crystal & case & theory & remark & result \\
\hline
nitrided SiO$_2$ on Si(001) & Si dangling bond (backed by three Si, a centre of the Pb family) near the interface, 1.0 Å from interface 1 on the Si side & HSE & one site in one model; one charge is only metastable; this method failed its lab check & defect level for the vertical transition from charge +1 to 0, measured from the silicon valence band edge -0.08 eV; E$_{rel}$ (q: +1 → 0, after the vertical transition) 0.14 eV; ΔQ (+1/0) 1.2 amu^½ Å \\
a Si dangling bond (backed by two Si and one O) near the interface of HfO2/SiO2 on Si(001) & 0.5 Å into the Si from interface 4, the lower (001) face of Si against SiO2 & HSE & one site in one model; this method failed its lab check & defect level for the vertical transition from charge -1 to 0, measured from the silicon valence band edge 0.54 eV; E$_{rel}$ (q: -1 → 0, after the vertical transition) 0.56 eV; ΔQ (0/-1) 3.2 amu^½ Å \\
nitrogen vacancy near the Si$_4$O$_5$N$_2$/Si(001) interface & distance to interface 2 = 0.1 Å, in a-Si$_4$O$_5$N$_2$, Si coordination number 3 & HSE & one site in one model; a metastable level; the defect moves or rebonds away from this site; this method missed its lab check & defect level for the vertical transition from charge 0 to +1, measured from the silicon valence band edge 0.77 eV; E$_{rel}$ (q: 0 → +1, after the vertical transition) 0.29 eV; ΔQ (+1/0) 1.8 amu^½ Å \\